Relaxed structures from a DFT study of Sc on Hf's site next to Si on Hf's site in HfO2 (Pca21)

They can include metastable forms and reference structures, such as a clean host or a free molecule. Learned potentials proposed many of the starting structures, and made any amorphous part.

A periodic cell (Hf46O96ScSi, charge -1), relaxed in HSE06:
144
Lattice="-5.245 -10.0681 5.0615 -5.245 5.0341 -10.1229 5.245 -5.0341 -10.1229" pbc="T T T"
Hf -0.168 -1.186 -17.698
O -1.425 0.163 -16.453
O -1.379 -4.8 -16.433
O -0.693 -2.159 -15.878
Hf 0.195 -3.842 -15.177
Hf -2.458 -1.176 -15.174
Hf -2.431 -6.109 -15.138
O -3.839 -5.2 -13.9
O -1.211 -4.815 -13.899
O -3.84 -0.217 -13.908
O -1.209 0.182 -13.922
O -4.536 -7.895 -13.389
O -4.553 -2.866 -13.358
O 0.725 -2.847 -13.373
O -1.916 -2.166 -13.361
O -1.919 -7.182 -13.348
Hf -2.809 -8.886 -12.662
Hf -5.432 -6.215 -12.656
Hf 2.464 -3.851 -12.65
Hf -0.162 -1.164 -12.654
Hf -0.168 -6.201 -12.628
Hf -2.798 -3.84 -12.626
Hf -2.816 1.17 -12.648
O -4.029 -10.25 -11.395
O -1.39 -9.892 -11.442
O -4.029 -5.239 -11.384
O 1.204 -5.221 -11.37
O 3.797 -4.866 -11.372
O -1.407 -4.845 -11.374
O -4.036 -0.2 -11.366
O -1.405 0.219 -11.384
O -5.965 -7.263 -10.912
O 1.908 -2.844 -10.859
O -3.317 -7.903 -10.849
O -0.691 -7.219 -10.831
O -3.311 -2.853 -10.845
O -5.961 -2.177 -10.803
O -0.699 -2.157 -10.843
O -3.346 2.177 -10.828
Hf -2.384 -11.259 -10.104
Hf -5.076 -8.902 -10.135
Hf 0.171 -8.928 -10.109
Hf -2.439 -6.219 -10.114
Hf 2.785 -6.233 -10.106
Hf -5.068 -3.88 -10.131
Hf 0.178 -3.849 -10.109
Hf -2.447 -1.161 -10.118
Hf -5.079 1.167 -10.097
O -6.315 -5.022 -9.03
O -3.826 -10.273 -8.864
O -1.234 -9.86 -8.884
O -3.764 -5.2 -8.851
O -1.205 0.213 -8.863
O 1.42 -5.217 -8.838
O 4.026 -4.861 -8.844
O -1.184 -4.843 -8.843
O -3.812 -0.181 -8.839
O -6.451 0.086 -8.837
O -4.532 -7.874 -8.353
O -1.828 -12.287 -8.342
O 0.71 -7.904 -8.311
O -7.176 -7.246 -8.316
O -1.909 -7.203 -8.307
O 3.335 -7.24 -8.304
O -4.543 -2.857 -8.318
O 0.709 -2.847 -8.312
O -1.914 -2.163 -8.324
O -4.553 2.148 -8.284
O -7.179 -2.283 -8.08
Hf -5.428 -6.199 -7.652
Hf -2.773 -8.912 -7.618
Hf 2.437 -8.923 -7.583
Hf -0.17 -6.215 -7.579
Hf -2.789 -3.846 -7.585
Hf 2.443 -3.842 -7.563
Hf -0.171 -1.153 -7.599
Hf -2.764 1.2 -7.587
Sc -0.168 -11.267 -7.531
Hf -5.376 -1.189 -7.546
Si -8.066 -3.403 -7.224
O -6.968 -4.607 -6.614
O 1.251 -10.252 -6.305
O -4.038 -10.219 -6.344
O -1.399 -9.873 -6.342
O -9.37 -5.227 -6.276
O -4.136 -5.152 -6.339
O 1.187 -5.216 -6.311
O -1.452 -4.862 -6.314
O -4.009 -0.179 -6.317
O -1.387 0.186 -6.32
O -3.361 -7.856 -5.818
O 1.911 -7.887 -5.782
O -0.718 -7.209 -5.769
O -5.998 -7.085 -5.808
O 1.907 -2.877 -5.761
O -3.328 -2.827 -5.786
O -0.712 -2.184 -5.802
O -3.314 2.178 -5.776
O -0.714 -12.251 -5.749
O -8.543 -2.815 -5.74
O -5.924 -2.094 -5.697
Hf -7.776 -6.125 -5.162
Hf 0.108 -13.949 -5.052
Hf -2.443 -11.232 -5.082
Hf 0.167 -8.903 -5.075
Hf -5.093 -8.836 -5.088
Hf -2.432 -1.15 -5.052
Hf -2.472 -6.21 -5.045
Hf -5.064 -3.788 -5.037
Hf 0.16 -3.85 -5.034
O -6.489 -4.827 -3.916
O -3.848 -10.23 -3.837
O -1.221 -9.878 -3.823
O -9.092 -5.227 -3.788
O -3.845 -5.198 -3.802
O -1.223 -4.862 -3.784
O -3.843 -0.188 -3.784
O -1.241 0.211 -3.775
O -1.933 -12.237 -3.267
O -4.535 -7.866 -3.292
O -7.176 -7.179 -3.273
O -1.918 -2.18 -3.264
O -1.928 -7.2 -3.243
O 0.652 -2.952 -3.182
O -4.537 -2.863 -3.233
Hf -5.44 -6.211 -2.561
Hf -2.796 -8.906 -2.548
Hf -0.175 -6.216 -2.511
Hf -2.779 -3.862 -2.517
Hf -0.153 -1.166 -2.534
O -4.026 -10.221 -1.318
O -1.412 -9.88 -1.327
O -4.016 -5.257 -1.27
O -1.42 -4.863 -1.244
O -3.308 -7.92 -0.684
O -5.904 -7.231 -0.717
O -3.333 -2.878 -0.72
O -0.728 -2.203 -0.691
Hf -2.453 -11.226 0.025
Hf -2.473 -6.222 0.009
Hf -4.982 -8.955 0.086
O -4 -10.524 1.143
O -3.819 -5.248 1.262
O -4.261 -8.146 2.03

A periodic cell (Hf46O96ScSi, charge -2, net moment 1 μB), relaxed in HSE06:
144
Lattice="-5.245 -10.0681 5.0615 -5.245 5.0341 -10.1229 5.245 -5.0341 -10.1229" pbc="T T T"
Hf -0.161 -1.173 -17.703
O -1.415 0.173 -16.45
O -1.392 -4.81 -16.437
O -0.696 -2.158 -15.883
Hf -2.437 -6.153 -15.173
Hf 0.179 -3.848 -15.177
Hf -2.455 -1.17 -15.174
O -3.833 -5.205 -13.915
O -1.22 -4.833 -13.913
O -3.839 -0.208 -13.903
O -1.216 0.186 -13.916
O -4.508 -7.879 -13.423
O -1.928 -7.193 -13.377
O -4.551 -2.865 -13.354
O 0.698 -2.867 -13.366
O -1.92 -2.174 -13.366
Hf -5.425 -6.222 -12.652
Hf 2.457 -3.85 -12.654
Hf -0.17 -1.171 -12.652
Hf -2.789 -8.895 -12.643
Hf -0.171 -6.218 -12.647
Hf -2.799 -3.853 -12.636
Hf -2.805 1.176 -12.626
O -4.034 -10.241 -11.384
O -1.4 -9.889 -11.384
O -4.031 -5.238 -11.388
O 1.207 -5.228 -11.38
O 3.817 -4.858 -11.382
O -1.41 -4.845 -11.381
O -4.04 -0.204 -11.365
O -1.412 0.165 -11.387
O -5.966 -7.251 -10.902
O -3.322 -7.891 -10.838
O -0.704 -7.21 -10.837
O -3.317 -2.863 -10.84
O 1.913 -2.86 -10.842
O -5.961 -2.168 -10.797
O -0.699 -2.175 -10.835
O -3.326 2.163 -10.818
Hf -2.422 -11.248 -10.09
Hf -5.077 -8.883 -10.111
Hf 0.164 -8.914 -10.107
Hf -2.442 -6.208 -10.107
Hf 2.795 -6.226 -10.113
Hf -5.079 -3.885 -10.118
Hf 0.184 -3.859 -10.116
Hf -2.454 -1.177 -10.114
Hf -5.07 1.18 -10.108
O -6.313 -5.011 -8.975
O -3.85 -10.269 -8.856
O -1.253 -9.835 -8.864
O -3.764 -5.181 -8.857
O 4.046 -4.849 -8.853
O -1.205 0.191 -8.855
O 1.432 -5.21 -8.84
O -1.177 -4.845 -8.85
O -3.816 -0.186 -8.839
O -6.442 0.152 -8.849
O -1.918 -12.241 -8.315
O -4.525 -7.884 -8.327
O 0.71 -7.879 -8.312
O -7.177 -7.232 -8.295
O -1.91 -7.185 -8.288
O 3.332 -7.212 -8.297
O -4.57 -2.863 -8.296
O 0.707 -2.86 -8.301
O -1.917 -2.169 -8.316
O -4.547 2.16 -8.286
O -7.263 -2.108 -8.178
Hf -2.787 -8.896 -7.601
Hf 2.44 -8.907 -7.591
Hf -5.426 -6.177 -7.572
Hf -0.155 -6.199 -7.576
Hf -2.772 -3.856 -7.58
Hf 2.456 -3.838 -7.559
Hf -5.394 -1.178 -7.555
Hf -0.164 -1.167 -7.592
Hf -2.777 1.195 -7.587
Sc -0.224 -11.206 -7.544
Si -8.267 -3.266 -7.504
O -4.028 -10.254 -6.341
O 1.24 -10.236 -6.323
O -1.406 -9.856 -6.316
O -9.33 -5.268 -6.266
O -3.971 -5.239 -6.336
O 1.216 -5.211 -6.308
O -6.533 -4.867 -6.284
O -1.389 -4.832 -6.319
O -4.025 -0.181 -6.32
O -1.404 0.181 -6.321
O -8.566 -2.806 -5.906
O -3.32 -7.901 -5.771
O 1.915 -7.881 -5.778
O -5.973 -7.253 -5.793
O -0.696 -7.196 -5.768
O -3.34 -2.852 -5.789
O 1.914 -2.856 -5.754
O -0.712 -2.176 -5.789
O -3.327 2.176 -5.775
O -0.715 -12.258 -5.749
O -5.938 -2.127 -5.734
Hf 0.152 -13.959 -5.072
Hf -2.427 -11.246 -5.077
Hf -5.07 -8.894 -5.065
Hf 0.173 -8.904 -5.07
Hf -2.447 -6.206 -5.061
Hf -7.695 -6.141 -5.127
Hf -5.095 -3.886 -5.09
Hf 0.176 -3.844 -5.031
Hf -2.452 -1.173 -5.049
O -3.828 -10.264 -3.817
O -1.209 -9.883 -3.803
O -9.068 -5.214 -3.78
O -3.853 -5.222 -3.809
O -1.225 -4.855 -3.792
O -6.476 -4.826 -3.776
O -3.853 -0.193 -3.791
O -1.266 0.229 -3.781
O -1.921 -12.241 -3.256
O -4.541 -7.896 -3.259
O -7.168 -7.195 -3.258
O -1.918 -2.172 -3.263
O -1.923 -7.199 -3.233
O -4.55 -2.868 -3.235
O 0.664 -2.933 -3.178
Hf -2.794 -8.904 -2.539
Hf -5.435 -6.221 -2.53
Hf -0.18 -6.212 -2.51
Hf -2.805 -3.852 -2.537
Hf -0.14 -1.148 -2.532
O -4.03 -10.22 -1.321
O -1.413 -9.874 -1.295
O -4.029 -5.235 -1.276
O -1.423 -4.847 -1.263
O -3.325 -7.898 -0.702
O -5.944 -7.224 -0.716
O -3.337 -2.864 -0.727
O -0.728 -2.196 -0.689
Hf -5.043 -8.943 0.029
Hf -2.479 -6.19 -0.009
Hf -2.454 -11.2 0.069
O -4.034 -10.462 1.138
O -3.821 -5.177 1.233
O -4.475 -7.913 1.865

A periodic cell (Hf46O96ScSi, charge -3), relaxed in HSE06:
144
Lattice="-5.245 -10.0681 5.0615 -5.245 5.0341 -10.1229 5.245 -5.0341 -10.1229" pbc="T T T"
Hf -0.161 -1.165 -17.713
O -1.414 0.171 -16.45
O -1.398 -4.809 -16.434
O -0.695 -2.158 -15.885
Hf -2.46 -6.201 -15.21
Hf 0.163 -3.857 -15.179
Hf -2.454 -1.173 -15.178
O -3.837 -5.217 -13.93
O -1.229 -4.838 -13.914
O -3.839 -0.222 -13.904
O -1.217 0.186 -13.918
O -4.51 -7.881 -13.417
O -1.931 -7.196 -13.385
O 0.686 -2.876 -13.364
O -1.921 -2.179 -13.37
O -4.551 -2.876 -13.35
Hf -5.429 -6.227 -12.651
Hf -0.178 -6.216 -12.655
Hf -2.797 -3.87 -12.653
Hf 2.45 -3.85 -12.656
Hf -0.172 -1.176 -12.656
Hf -2.785 -8.894 -12.643
Hf -2.806 1.166 -12.62
O -4.037 -10.241 -11.385
O -1.407 -9.891 -11.377
O -4.025 -5.247 -11.393
O 1.204 -5.228 -11.379
O 3.815 -4.86 -11.386
O -1.408 -4.842 -11.381
O -4.037 -0.222 -11.365
O -1.413 0.144 -11.39
O -5.981 -7.269 -10.918
O -3.323 -7.891 -10.833
O -0.707 -7.206 -10.846
O -3.308 -2.871 -10.845
O 1.911 -2.862 -10.838
O -5.957 -2.169 -10.787
O -0.694 -2.178 -10.834
O -3.313 2.138 -10.805
Hf -2.428 -11.254 -10.09
Hf -5.078 -8.886 -10.118
Hf 0.159 -8.909 -10.109
Hf -2.434 -6.207 -10.106
Hf 2.797 -6.218 -10.106
Hf -5.06 -3.887 -10.118
Hf 0.189 -3.857 -10.113
Hf -2.454 -1.184 -10.116
Hf -5.064 1.179 -10.119
O -6.202 -5.12 -9.014
O -3.856 -10.275 -8.86
O -1.253 -9.837 -8.865
O -3.712 -5.162 -8.855
O 4.058 -4.84 -8.859
O -6.434 0.222 -8.857
O -1.204 0.188 -8.854
O 1.444 -5.197 -8.836
O -1.154 -4.85 -8.847
O -3.818 -0.189 -8.839
O -1.946 -12.229 -8.309
O -4.519 -7.896 -8.334
O 0.714 -7.862 -8.319
O -7.196 -7.234 -8.274
O -1.904 -7.191 -8.288
O 3.323 -7.189 -8.28
O -4.585 -2.867 -8.293
O 0.71 -2.855 -8.293
O -1.914 -2.17 -8.322
O -4.541 2.172 -8.293
O -7.297 -1.953 -8.17
Sc -0.204 -11.228 -7.553
Hf -2.778 -8.907 -7.606
Hf 2.445 -8.906 -7.597
Hf -0.145 -6.196 -7.572
Hf -2.759 -3.849 -7.571
Hf 2.467 -3.829 -7.555
Si -8.194 -3.362 -7.632
Hf -5.418 -1.169 -7.571
Hf -0.159 -1.161 -7.582
Hf -2.783 1.193 -7.586
Hf -5.394 -6.206 -7.543
O -4.023 -10.262 -6.347
O 1.232 -10.224 -6.336
O -1.407 -9.849 -6.311
O -3.941 -5.246 -6.335
O 1.221 -5.204 -6.304
O -1.378 -4.831 -6.316
O -4.034 -0.179 -6.32
O -1.413 0.172 -6.324
O -9.349 -5.34 -6.241
O -6.473 -4.928 -6.241
O -8.6 -2.809 -5.924
O -0.728 -12.261 -5.754
O -3.319 -7.902 -5.78
O 1.912 -7.878 -5.778
O -5.981 -7.303 -5.796
O -0.691 -7.196 -5.767
O -3.342 -2.852 -5.787
O -0.722 -2.187 -5.799
O -3.336 2.173 -5.774
O 1.916 -2.849 -5.741
O -5.942 -2.141 -5.746
Hf 0.194 -13.952 -5.099
Hf -2.421 -11.249 -5.084
Hf -5.062 -8.912 -5.063
Hf 0.173 -8.912 -5.074
Hf -7.693 -6.155 -5.124
Hf -2.439 -6.21 -5.062
Hf -5.089 -3.891 -5.088
Hf -2.458 -1.165 -5.052
Hf 0.179 -3.84 -5.023
O -3.825 -10.269 -3.817
O -1.209 -9.885 -3.801
O -9.055 -5.208 -3.776
O -3.848 -5.226 -3.809
O -1.226 -4.862 -3.795
O -6.472 -4.825 -3.759
O -3.868 -0.201 -3.792
O -1.301 0.245 -3.781
O -1.925 -12.235 -3.26
O -4.538 -7.895 -3.27
O -7.168 -7.199 -3.258
O -1.927 -2.178 -3.272
O -1.917 -7.205 -3.239
O -4.554 -2.869 -3.233
O 0.643 -2.975 -3.14
Hf -2.793 -8.906 -2.535
Hf -5.436 -6.226 -2.527
Hf -0.182 -6.219 -2.51
Hf -2.81 -3.855 -2.533
Hf -0.165 -1.163 -2.526
O -4.028 -10.2 -1.326
O -1.414 -9.867 -1.286
O -4.043 -5.222 -1.281
O -1.425 -4.856 -1.27
O -3.328 -7.873 -0.722
O -5.963 -7.234 -0.731
O -3.342 -2.855 -0.732
O -0.75 -2.214 -0.68
Hf -2.48 -6.184 0.006
Hf -2.455 -11.19 0.103
Hf -5.039 -8.928 0.055
O -4.141 -10.571 1.084
O -3.828 -5.139 1.216
O -4.51 -7.867 1.81

A periodic cell (Hf46O96ScSi, charge -1), relaxed in DD-r2SCAN (21.2% exact exchange):
144
Lattice="-5.2256 -10.0338 5.043 -5.2256 5.0169 -10.086 5.2256 -5.0169 -10.086" pbc="T T T"
Hf -0.167 -1.182 -17.637
O -1.367 -4.781 -16.376
O -1.411 0.167 -16.395
O -0.685 -2.146 -15.81
Hf -2.423 -6.088 -15.085
Hf 0.194 -3.832 -15.124
Hf -2.449 -1.171 -15.121
O -3.833 -5.189 -13.852
O -1.214 -4.794 -13.85
O -3.835 -0.222 -13.861
O -1.213 0.187 -13.873
O -4.524 -7.877 -13.331
O -1.919 -7.152 -13.29
O -4.543 -2.864 -13.299
O 0.715 -2.846 -13.314
O -1.916 -2.152 -13.302
Hf -2.797 -8.861 -12.618
Hf -5.41 -6.193 -12.612
Hf -0.166 -6.181 -12.586
Hf -2.787 -3.83 -12.581
Hf 2.455 -3.841 -12.606
Hf -0.161 -1.159 -12.61
Hf -2.804 1.163 -12.605
O -4.004 -10.224 -11.356
O -1.377 -9.854 -11.401
O -4.007 -5.228 -11.344
O 1.207 -5.211 -11.331
O -1.394 -4.824 -11.335
O 3.792 -4.845 -11.333
O -4.013 -0.206 -11.328
O -1.393 0.222 -11.346
O -5.938 -7.23 -10.862
O -3.298 -7.885 -10.8
O -0.683 -7.189 -10.782
O -3.293 -2.852 -10.794
O 1.908 -2.843 -10.809
O -5.932 -2.163 -10.754
O -0.69 -2.145 -10.795
O -3.327 2.161 -10.779
Hf -2.378 -11.218 -10.069
Hf -5.058 -8.874 -10.099
Hf 0.17 -8.901 -10.075
Hf -2.431 -6.197 -10.079
Hf 2.774 -6.21 -10.071
Hf -5.052 -3.87 -10.095
Hf 0.176 -3.839 -10.075
Hf -2.439 -1.157 -10.083
Hf -5.061 1.158 -10.063
O -6.303 -4.995 -8.993
O -1.237 -9.822 -8.855
O -3.82 -10.244 -8.834
O -3.759 -5.188 -8.821
O 1.408 -5.206 -8.809
O -1.187 -4.822 -8.813
O 4.004 -4.839 -8.815
O -3.806 -0.188 -8.81
O -6.435 0.09 -8.806
O -1.208 0.216 -8.832
O -1.829 -12.24 -8.302
O -4.522 -7.854 -8.312
O 0.702 -7.885 -8.271
O -7.155 -7.214 -8.274
O -1.908 -7.172 -8.267
O 3.317 -7.209 -8.264
O -4.532 -2.856 -8.277
O 0.7 -2.846 -8.272
O -1.913 -2.149 -8.284
O -4.542 2.131 -8.243
O -7.156 -2.273 -8.042
Hf -2.762 -8.884 -7.592
Hf 2.43 -8.896 -7.558
Hf -5.409 -6.174 -7.624
Hf -0.168 -6.194 -7.554
Hf -2.777 -3.836 -7.56
Hf -0.168 -1.149 -7.574
Hf -2.754 1.192 -7.56
Sc -0.16 -11.232 -7.51
Hf 2.436 -3.832 -7.539
Hf -5.355 -1.184 -7.521
Si -8.033 -3.396 -7.192
O -6.921 -4.583 -6.581
O -4.015 -10.192 -6.323
O 1.255 -10.225 -6.284
O -1.387 -9.835 -6.322
O -9.319 -5.207 -6.264
O 1.192 -5.205 -6.291
O -4.108 -5.145 -6.317
O -1.436 -4.84 -6.294
O -3.986 -0.186 -6.297
O -1.373 0.191 -6.297
O 1.91 -7.869 -5.751
O -3.341 -7.839 -5.786
O -5.968 -7.056 -5.776
O -3.311 -2.828 -5.755
O -0.704 -2.172 -5.772
O -0.703 -12.203 -5.716
O -0.709 -7.177 -5.738
O 1.906 -2.875 -5.73
O -8.504 -2.815 -5.71
O -5.896 -2.08 -5.667
O -3.295 2.161 -5.746
Hf -2.434 -11.192 -5.067
Hf 0.165 -8.876 -5.06
Hf -5.075 -8.81 -5.071
Hf -7.744 -6.108 -5.141
Hf 0.109 -13.904 -5.037
Hf -2.464 -6.186 -5.031
Hf -5.052 -3.782 -5.027
Hf 0.158 -3.84 -5.019
Hf -2.423 -1.148 -5.035
O -6.473 -4.806 -3.899
O -3.841 -10.202 -3.825
O -1.225 -9.839 -3.811
O -9.067 -5.217 -3.778
O -3.841 -5.188 -3.792
O -1.228 -4.84 -3.774
O -3.835 -0.194 -3.774
O -1.241 0.213 -3.763
O -4.524 -7.849 -3.27
O -7.155 -7.149 -3.251
O -1.932 -12.188 -3.245
O -1.927 -7.168 -3.222
O -4.529 -2.863 -3.215
O 0.643 -2.948 -3.161
O -1.918 -2.166 -3.241
Hf -5.417 -6.189 -2.553
Hf -2.784 -8.878 -2.542
Hf -0.175 -6.193 -2.505
Hf -2.771 -3.852 -2.511
Hf -0.151 -1.163 -2.525
O -4.002 -10.195 -1.314
O -1.397 -9.84 -1.323
O -3.994 -5.245 -1.268
O -1.408 -4.841 -1.242
O -3.29 -7.901 -0.676
O -5.876 -7.201 -0.703
O -3.314 -2.876 -0.709
O -0.716 -2.186 -0.675
Hf -2.444 -11.186 0.022
Hf -2.464 -6.203 0.008
Hf -4.966 -8.927 0.083
O -3.989 -10.491 1.138
O -3.812 -5.238 1.255
O -4.247 -8.123 2.033

A periodic cell (Hf46O96ScSi, charge -2, net moment 1 μB), relaxed in DD-r2SCAN (21.2% exact exchange):
144
Lattice="-5.2256 -10.0338 5.043 -5.2256 5.0169 -10.086 5.2256 -5.0169 -10.086" pbc="T T T"
Hf -0.16 -1.167 -17.643
O -1.38 -4.789 -16.382
O -1.402 0.179 -16.394
O -0.688 -2.144 -15.817
Hf -2.431 -6.131 -15.121
Hf 0.177 -3.837 -15.125
Hf -2.447 -1.164 -15.122
O -3.827 -5.192 -13.868
O -1.224 -4.811 -13.866
O -3.834 -0.213 -13.857
O -1.22 0.192 -13.869
O -4.497 -7.858 -13.368
O -1.927 -7.162 -13.321
O -4.541 -2.863 -13.297
O 0.688 -2.864 -13.308
O -1.92 -2.159 -13.309
Hf -2.779 -8.867 -12.6
Hf -5.405 -6.198 -12.611
Hf -0.171 -6.194 -12.604
Hf -2.789 -3.841 -12.593
Hf 2.448 -3.837 -12.611
Hf -0.17 -1.165 -12.609
Hf -2.794 1.171 -12.584
O -4.012 -10.212 -11.346
O -1.388 -9.85 -11.348
O -4.01 -5.226 -11.349
O 1.209 -5.215 -11.342
O -1.398 -4.823 -11.343
O 3.808 -4.836 -11.344
O -4.017 -0.209 -11.328
O -1.4 0.171 -11.349
O -5.94 -7.219 -10.856
O -3.305 -7.871 -10.791
O -0.697 -7.177 -10.79
O -3.299 -2.86 -10.792
O 1.911 -2.857 -10.795
O -0.691 -2.16 -10.788
O -3.308 2.148 -10.77
O -5.933 -2.151 -10.748
Hf -2.415 -11.207 -10.058
Hf -5.06 -8.855 -10.078
Hf 0.162 -8.884 -10.075
Hf -2.436 -6.184 -10.073
Hf 2.782 -6.201 -10.079
Hf -5.062 -3.872 -10.084
Hf 0.181 -3.847 -10.083
Hf -2.446 -1.17 -10.081
Hf -5.053 1.174 -10.076
O -6.297 -4.987 -8.945
O -3.844 -10.239 -8.828
O -1.257 -9.793 -8.838
O -3.759 -5.169 -8.827
O 1.418 -5.197 -8.812
O -1.182 -4.822 -8.822
O 4.022 -4.826 -8.825
O -3.812 -0.191 -8.811
O -6.428 0.16 -8.821
O -1.209 0.196 -8.826
O -1.918 -12.191 -8.277
O -4.516 -7.863 -8.29
O 0.701 -7.859 -8.273
O -7.157 -7.2 -8.257
O 3.312 -7.179 -8.257
O -4.559 -2.86 -8.257
O 0.698 -2.857 -8.262
O -1.916 -2.154 -8.277
O -1.91 -7.153 -8.249
O -4.537 2.146 -8.248
O -7.241 -2.093 -8.141
Hf -2.778 -8.866 -7.576
Hf 2.431 -8.879 -7.567
Hf -0.155 -6.176 -7.552
Hf -2.763 -3.845 -7.555
Hf -0.162 -1.161 -7.568
Hf -2.766 1.189 -7.563
Sc -0.219 -11.164 -7.526
Hf -5.407 -6.151 -7.549
Hf 2.448 -3.827 -7.536
Si -8.234 -3.253 -7.477
Hf -5.374 -1.17 -7.533
O -4.006 -10.224 -6.323
O 1.242 -10.208 -6.303
O -1.393 -9.815 -6.299
O -3.951 -5.226 -6.315
O 1.219 -5.199 -6.289
O -6.506 -4.844 -6.266
O -1.378 -4.81 -6.299
O -4.003 -0.186 -6.301
O -1.39 0.187 -6.302
O -9.291 -5.256 -6.248
O -8.528 -2.806 -5.88
O -5.945 -7.218 -5.762
O -3.322 -2.849 -5.758
O -0.704 -2.161 -5.76
O -0.706 -12.208 -5.721
O -3.302 -7.881 -5.741
O 1.914 -7.862 -5.749
O -0.688 -7.163 -5.738
O 1.912 -2.853 -5.726
O -5.911 -2.113 -5.706
O -3.31 2.162 -5.746
Hf 0.151 -13.912 -5.058
Hf -2.419 -11.205 -5.064
Hf -5.053 -8.865 -5.051
Hf 0.171 -8.875 -5.056
Hf -7.668 -6.118 -5.113
Hf -5.077 -3.871 -5.074
Hf -2.44 -6.183 -5.046
Hf 0.174 -3.832 -5.017
Hf -2.444 -1.166 -5.034
O -3.823 -10.235 -3.808
O -1.213 -9.843 -3.795
O -9.043 -5.201 -3.771
O -3.846 -5.21 -3.798
O -6.459 -4.805 -3.768
O -1.229 -4.832 -3.783
O -3.847 -0.198 -3.781
O -1.268 0.234 -3.772
O -1.921 -12.191 -3.239
O -4.531 -7.877 -3.239
O -7.148 -7.163 -3.237
O -1.923 -7.166 -3.213
O -4.539 -2.865 -3.214
O 0.653 -2.931 -3.158
O -1.919 -2.157 -3.243
Hf -2.783 -8.875 -2.535
Hf -5.414 -6.198 -2.525
Hf -0.179 -6.188 -2.505
Hf -2.794 -3.841 -2.531
Hf -0.142 -1.144 -2.525
O -4.006 -10.192 -1.319
O -1.399 -9.832 -1.295
O -4.008 -5.222 -1.276
O -1.41 -4.825 -1.262
O -3.307 -7.878 -0.693
O -5.917 -7.191 -0.705
O -3.32 -2.861 -0.716
O -0.721 -2.182 -0.676
Hf -5.025 -8.912 0.026
Hf -2.471 -6.168 -0.012
Hf -2.446 -11.159 0.064
O -4.027 -10.435 1.129
O -3.818 -5.168 1.227
O -4.461 -7.894 1.866
